Simulation summary

Crystal & Space group & Method & Remark & ΔH_mix relative to Mg6GeO8 (Fm-3m) and Zn6GeO8 (Fm-3m) [meV atom⁻¹] \\
\hline
MgZn5GeO8 & Immm, No. 71 & DFT (LDA) & doubtful: it includes the strain energy of another functional's geometry & -1.576 \\